Si (silicon), Se_Si, neutral / r2SCAN meta-GGA (remark: rough, as its electronic state depends on the k-points) / d_NN(Se–Si) 2.51 Å / distance from Se to each of its 2nd to 4th closest Si neighbours 2.56 Å